## amorphous InGaZnO4 of low density (4.75 g/cm³), O atom (neighbours Ga at 1.80 Å (which has 3 O), Ga at 1.86 Å (4 O), Zn at 2.01 Å (4 O); 2.18 Å from the defect) at an O vacancy (charge +2; the missing O was bonded to 1 In, 1 Ga and 1 Zn; nearest metals Zn at 1.9 Å, In at 2.2 Å, Ga at 2.5 Å, Ga at 3.2 Å and Ga at 3.3 Å)
DFT-r2SCAN results
remark: such values missed their lab check; a learned potential made the glass
¹⁷O quadrupolar coupling constant C_Q: 4.60 MHz
asymmetry parameter η of the electric field gradient tensor: 0.47